DFT-PBEsol predicts that CsNdS₂ in R3̄m has a volume of 29.7 Å³/atom.